First-principles data

Within LDA (VWN), a (11-20)-oriented surface of ReRu in R-3m (5.4 Å thick film) (remark: doubtful: it includes the strain energy of another functional's geometry) is found to have a surface energy of 3.44 J/m2.
Within DFT (PBE), Sn3Ge2Si in P3m1 is found to have a volume of 29.7 Å³/atom.
A (100)-oriented surface of zinc metastannate in C2/m (12.6 Å thick film) was studied in DFT (PBE), where its electron affinity equals 5.58 eV.
Within DFT (LDA), a (010)-oriented surface of SnGeO4 in Cmmm (16.4 Å thick film) is found to have a calculated band gap of 0.80 eV.
A Ga dopant on an Al site in Li2VAlO4 in P2/m (1 in every 4 substituted) was studied in DFT (PBE), where its net spin moment of the cell equals 8.002 μB and its largest spin moment on one atom equals 1.798 μB.
Within PET-OMat-S (machine-learned potential), LuReNiAl in F-43m is found to have a shear modulus (Hill average) of 40.92 GPa, a Young's modulus (Hill average) of 111.1 GPa, an elastic constant C11 of 170.4 GPa, an elastic constant C12 of 109.3 GPa, an elastic constant C44 of 49.80 GPa and a Poisson's ratio (Hill average) of 0.357.
The (101) surface of bct Sn in I4/mmm (11.0 Å film) was studied in DFT (PBE), where its surface energy equals 0.31 J/m2. Experiment gives Sn (I41/amd) a mean surface energy of 0.673 J/m² (at melting point, in vacuum, zero creep).
Within DFT (PBEsol), a (010) film of YScInN3 (about 7 Å thick (on the ordered crystal's own axes), with La for the outermost Y) is found to have an ionization energy of 3.43 eV.
Within DFT (PBEsol), neutral Li at an interstitial site in Mg2AlInP2O10 in P21 (32-atom simulation cell, with respect to the elemental phases) is found to have a defect formation energy of -0.28 eV.
Within PBE+D3(BJ), a sheet of WSTe in R3m (2 layers) is found to have a cleavage energy of 0.80 J/m2.
Within vdW-DF-C09, a two-dimensional crystal of H2Al2SO3 (remark: doubtful) is found to have an ionization energy of 2.93 eV.
Within PBE0@PBE, Mo4S2SeTe5 in Pm is found to have a calculated widest gap near the Fermi level of 1.611 eV and a calculated gap between filled and empty levels of 1.611 eV.